{"compound": "ordered Mo0.25W0.75O3", "space_group": "P1", "method": "BEEF-vdW", "mean electron mass [electron masses]": 0.76}
{"compound": "ordered Hf0.5Ti0.5Si2C3", "space_group": "Cm", "method": "PBEsol", "mean electron mass [electron masses]": 0.35}
{"compound": "YAgTe2", "space_group": "P2/m", "method": "PBEsol", "mean electron mass [electron masses]": 0.27}
{"compound": "CaZn3O4", "space_group": "R-3m", "method": "LDA", "mean electron mass [electron masses]": 0.24}
{"compound": "Ca2OPo", "space_group": "P4/nmm", "method": "HSE06", "mean electron mass [electron masses]": 0.32}
{"compound": "PbAg2Se2", "space_group": "P-3m1", "method": "r2SCAN", "mean electron mass [electron masses]": 0.15}
{"compound": "Sr4CdPbP2As2", "space_group": "Pm", "method": "LDA", "remark": "doubtful: the gap is so narrow that the bands may be inverted", "mean electron mass [electron masses]": 0.71}
{"compound": "K2AlInO4", "space_group": "P2/m", "method": "r2SCAN", "mean electron mass [electron masses]": 0.36}